DFT results

We ran r2SCAN+rVV10 on a gain peak (mostly the antisymmetric C-H stretch of CH3 bonded to Si) in the infrared difference spectrum (after less before, reacting groups only, field normal to the surface, 20 cm-1 line width) of the step O-H* + SiMe3(NMe2) → O-SiMe3* + HNMe2 on hydroxylated wurtzite ZnO(0001), with 5.6 bridging OH per nm² (1.1 nm² cell) (remark: such values missed their lab check in r2SCAN+rVV10; the slab has an unscreened polarization field; the product may have lower forms) and found that its ω_harm is 3083 cm-1. We ran DD-RSH-CAM on Zn_Mo in 2H-molybdenum diselenide (remark: a charge may not be stable) and found that its (+1/0) defect level above the top of the valence band is 0.01 eV, its (+1/0) defect level below the bottom of the conduction band is 1.37 eV, its (0/-1) defect level above the top of the valence band is 0.09 eV and its (0/-1) defect level below the bottom of the conduction band is 1.30 eV. When the gas-phase dissociation AlH(nBu) → Al(nBu) + H is calculated with r2SCAN-D4//ωB97X-D3(BJ) (remark: not checked against measurements), the BDE at 0 K is 2.29 eV. When a sliding α-In₂Se₃ vdW bilayer (inner cation planes fourfold coordinated, initial stacking AcBbA BcCaB, final stacking AcBbA CaAbC) (vertical pressure P_z = 2 GPa, site labels in bottom-up order, uppercase anions) is calculated with r2SCAN+rVV10 (remark: not checked against measurements), the magnitude of the electrostatic potential step across a lone α-In2Se3 layer on this lattice is 1.364 V. When HfO₂ in the polar orthorhombic Pca2_1 structure with Mo replacing 6.25% of the cations and 3.12% of the cation sites left empty for charge compensation (fully relaxed, single Hf₂₉Mo₂O₆₄ SQS) is calculated with PBEsol (remark: not checked against measurements), the calculated bandgap energy (counting any defect levels) is 1.78 eV. When the gas-phase dissociative electron attachment e⁻ + V(OH)4 → V(OH)3 + OH⁻ is calculated with PBE0-D3(BJ)//ωB97X-D3(BJ) (remark: not checked against measurements), the thermochemical threshold at 0 K is 2.24 eV. We ran HISS on Os_Si in β-silicon nitride (space group P6₃/m, #176) (total magnetization (μB): 1 for q = -1, 0 for q = -2, metastable minimum for q = -2) (remark: one charge is never the lowest (negative U); a lower electronic state was found) and found that its offset ΔQ of the potential energy curve minima for charge states -1 and -2 is 2.25 amu^½ Å and its maximum displacement of any atom between the q = -1 and q = -2 geometries is 0.13 Å. When near-interfacial O_i defect in an a-HfO₂/a-InGaZnO₄ stack (1.4 Å inside a-InGaZnO₄ from interface 1, coordinated by 1 O (q = +2) or by 1 Ga and 3 Zn (q = -2)) is calculated with HSE06 (remark: one site in one model; a metastable level; the glass itself may hold the carrier; includes a wider rearrangement of the stack; the defect moves or rebonds away from this site; this method missed its lab check), the E_t − E_v (0/-1), a-InGaZnO₄ is 2.55 eV, the (0/-1) charge transition level below the CBM of amorphous InGaZnO₄ is 0.07 eV, the E_t − E_v (0/-1), a-HfO₂ is 2.30 eV, the (0/-1) charge transition level below the CBM of amorphous HfO₂ is 3.26 eV, the E_t − E_v (-1/-2), a-InGaZnO₄ is 1.86 eV and the (-1/-2) charge transition level below the CBM of amorphous InGaZnO₄ is 0.77 eV. When a surface Ru atom (bonded to 9 Ru, and to C of the adsorbate; level with the adsorbate-free surface's top heavy atom; one of 3 alike) beside reacted AlMe2Cl (split into CH3Al (on Ru), CH3 (on Ru) and Cl (on Ru)) on bare Ru(0001) (coverage 0.99 per nm²) is calculated with PBEsol ΔSCF on r2SCAN+rVV10 geometries (remark: its lab check passed, but had no case like this; other products may be lower), the binding energy E_b of the ruthenium 3d5/2 level with respect to the Fermi energy after calibration to one experimental line is 279.81 eV and the Ru 3d5/2 CLS relative to the substrate component is -0.18 eV. When slip by 1/3[1-100] on (0001) in InN (space group P63mc) (in the glide set, with 2×10²⁰ free holes per cm³) is calculated with r2SCAN (remark: not checked against measurements), the unstable stacking-fault energy, relaxed only along the normal is 1430 mJ/m², the position of the unstable stacking fault as a fraction of the slip vector (normal relaxation only) is 0.5, the ideal shear strength (atoms relaxed only normal to the slip plane) is 22.28 GPa and the generalized stacking fault energy (GSFE) at the end of the slip path, relaxed only normal to the fault plane is 82.9 mJ/m². We ran HSE06 (partly with r2SCAN force constants) + T-matrix and Boltzmann transport on Y_C in cubic diamond (carbon) (N_defect = 1e20 cm^-3, charge state -1, free-carrier scattering omitted) (remark: the same calculation in r2SCAN missed its lab check on dopants that give free carriers; from a small supercell, whose images affect the defect strongly) and found that its mean defect-induced phonon scattering rate at 4 THz is 710 ns⁻¹, its mean defect-induced phonon scattering rate at 6 THz is 26 ns⁻¹, its mean defect-induced phonon scattering rate at 8 THz is 33 ns⁻¹, its mean defect-induced phonon scattering rate at 12 THz is 85 ns⁻¹, its mean defect-induced phonon scattering rate at 16 THz is 180 ns⁻¹ and its mean defect-induced phonon scattering rate at 24 THz is 140 ns⁻¹. We ran PBE0-D3(BJ) on r2SCAN+rVV10 geometries on the reaction Si-O + H2O → Si-OH + H-O of one molecule with one Si-O bond in OSG network (SiCOH) of composition Si₂₇C₁₈O₄₅H₅₄ with 1.5 silicon atoms per CH3 group (reaction at the bond whose TS lies lowest of those examined) (remark: barely checked against measurements; the glass is a bond-switching model; probably about 0.2 eV too low, to judge by coupled cluster on molecules) and found that its reaction barrier measured from the molecule's most stable state beside the bond is 1.35 eV. We ran PBEsol on rutile TiO2 with 1 Mg for Ti and 1 O vacancy in 12 formula units (lowest arrangement found, stress-free, space group Pm, the ideal rutile cell's axes a ≤ b) (remark: not checked against measurements) and found that its lattice parameter a is 4.604 Å, its b-axis length is 4.604 Å, its c-axis lattice constant is 2.960 Å, its V/Z is 31.36 Å³ and its max(abs(α − 90°), abs(β − 90°), abs(γ − 90°)) is 1.1 degrees. When In_Ir in iridium (Ir) is calculated with PBEsol (remark: this method missed its lab check), the relaxation volume is 4.5 Å³, the formation energy sensitivity to equibiaxial tensile strain in the (111) plane, ∂E_form/∂ε is -162 meV/% and the strain coefficient of the formation energy for uniaxial stress along [100], tension positive is -47 meV/%. We ran RPBE on an unbroken, regular Si-O bond in the vicinity of the a-SiO₂-on-a-InGaZnO₄ interface (model no. 2) (0.8 Å into the amorphous SiO2 from interface 2, total charge 0, reaction: Si-O + H2 → Si-H + H-O) (remark: one path at one site in one model; not checked against measurements) and found that its reaction energy, ΔE is 0.94 eV. We ran r2SCAN+rVV10 on HfO₂ with the monoclinic P21/c structure and dual cation substitution by Ga (9.38%) and P (9.38%) (fully relaxed, single Hf₂₆Ga₃P₃O₆₄ SQS) and found that its monoclinic β angle is 101 degrees and its V per cation is 34.24 Å³. We ran r2SCAN with semicore states on an In atom (bonded to 7 O at 2.17 to 2.42 Å) in In-Ga-O in the amorphous phase (In:Ga at. ratio 2:1) (undefected host, quenched structure no. 2) (remark: such values missed their lab check, which had only other elements; a learned potential made the glass) and found that its ¹¹⁵In C_Q is -192 MHz. When an O atom (bonded to 2 In and 2 Ga; to 1 In and 2 Ga without the defect; 3.04 Å from the defect) at an O vacancy holding one H (charge +1; as H on metal; the missing O was bonded to 1 In, 1 Ga and 2 Zn; nearest metals In at 1.9 Å, Zn at 2.0 Å, Zn at 2.1 Å, Ga at 2.2 Å and Ga at 3.6 Å) in amorphous In-Ga-Zn oxide (In:Ga:Zn = 2:1:1) is calculated with LAK on r2SCAN geometries (remark: such values missed their lab check; a learned potential made the glass), the ¹⁷O NMR quadrupolar coupling parameter C_Q is 3.89 MHz. When an O atom (bonded to 3 In and 1 Zn; to 2 In and 1 Zn without the defect; 3.90 Å from the defect) at an O vacancy holding one H (charge -1; as H on metal; the missing O was bonded to 1 In, 1 Ga and 1 Zn; nearest metals Zn at 1.8 Å, In at 2.4 Å, Ga at 2.8 Å, In at 2.9 Å and Zn at 3.0 Å) in amorphous InGaZnO4 of low density (5.53 g/cm³) is calculated with r2SCAN (remark: not checked against measurements; a learned potential made the glass; metals trap two of the electrons, and in HSE06 such forms are almost never as stable as charge +1; includes a lasting rearrangement of the glass; without the cell's charged background, about 0.2 eV higher per unit of positive charge; with the core hole its sign may differ), the initial-state oxygen 1s core-electron binding energy minus its mean value in the film without defects is -0.49 eV and the initial-state ΔBE(O 1s) vs. the same atom without the defect is 0.10 eV. We ran r2SCAN+SOC + Boltzmann transport with a constant mean free path on AuSbTl (space group Pna2₁, #33) (after r2SCAN structural relaxation, unit cell with c < a < b) (remark: not checked against measurements; without dispersion, so weakly bound layers or chains may lie too far apart) and found that its orbital magnetoresistance with the field perpendicular to the current (three-axis average, field × mean free path = 100 T nm) is 4.0 %, its orbital magnetoresistance with the field perpendicular to the current (three-axis average, field × mean free path = 1000 T nm) is 110 %, its three-axis-averaged longitudinal orbital magnetoresistance at Bλ = 100 T·nm is 1.1 % and its three-axis-averaged longitudinal orbital magnetoresistance at Bλ = 1000 T·nm is 9.6 %. We ran LC-ωPBE-D3(BJ)/SMD//B3LYP-D4 on the Si–N bond-breaking reaction between H₃PO₄ and Si(OH)₃-NH₂ (silicon nitride in the cluster approximation) under aqueous conditions (extra explicit waters: 4, etchant: 1 M, mechanism: associative) (remark: this method missed its lab check; the change with temperature is unreliable; ωB97M-V's Si-N barriers are far below those from measured etch rates) and found that its base-10 logarithm of the per-bond Eyring rate in s⁻¹ at 80 °C and an etchant concentration of 1 mol L⁻¹ is 9.0 and its base-10 logarithm of the per-bond Eyring rate in s⁻¹ at 160 °C and an etchant concentration of 1 mol L⁻¹ is 9.2. We ran HSE06 on r2SCAN geometries on germanium (space group Fd-3m) substitutionally doped with boron to 8.1×10²⁰ atoms/cm³ (1.85 atomic percent) (periodic charge-neutral doping, pristine r2SCAN lattice constants, SOC not included, using the L-valley conduction band edge) (remark: this method missed its lab check) and found that its optical band gap widening of the undoped host with the same number of holes in the rigid-band model is 0.669 eV, its Drude effective mass for an equal density of holes in the rigid bands of the undoped host is 0.296 m₀ and its rigid-band unscreened plasma energy of the pristine host at equal hole density is 1.94 eV. We ran PBEsol ΔSCF on r2SCAN+rVV10 geometries on a Cl atom (bonded to Al, and to Cu of the surface) of intact adsorbed AlMe2Cl on clean (111) surface of copper (adsorbed at a surface density of 1.14 × 10¹⁴ per cm²) (remark: its lab check passed, but had no case like this) and found that its binding energy E_b of the chlorine 2p3/2 level with respect to the Fermi energy after calibration to one experimental line is 198.49 eV. When HCl adsorbate on a fluorinated m-HfO₂(-111) slab, 18.3 F atoms/nm² (adsorbed as the whole molecule, 0.76 per square nanometre) is calculated with ωB97M-V//r2SCAN+rVV10 (remark: not checked against measurements; the surface is metastable, as it has a lower form; a bond of the surface opens), the E_ad (negative values indicate attraction to the surface) is -0.36 eV.